Computed values

We ran r2SCAN on Sc₄Se₃S₂ (C2/m) and found that its theoretical band gap is 0.00 eV.
We ran r2SCAN on MnPdO₄ (I4₁md) and found that its theoretical band gap is 0.11 eV.
When AgCuHgSnS₄ (I4̄) is calculated with HSE06, the theoretical band gap is 0.76 eV.
When HfTe₄ (P4/mcc) is calculated with optB86b-vdW, the theoretical band gap is 0.00 eV.